Simulation summary

formula  symmetry  system  theory  result
LaRuRhGa2  I-4m2  -  r²SCAN  highest phonon energy 33 meV
CuZn2AlTe4  I-42m  -  r2SCAN + spin-orbit coupling  undoped Seebeck coefficient (a, 900 K) -465 μV/K; undoped Seebeck coefficient (c, 900 K) -361 μV/K
RbCuO2  Cmcm  evaluated at temperature T = 600 K  r²SCAN  median speed (heat carriers along the best direction) 4.1 km/s; median lifetime (heat carriers along the best direction) 0.57 ps
SrC2O2N2 (strontium cyanate)  R3c  -  r²SCAN  energy of formation -1.37 eV per atom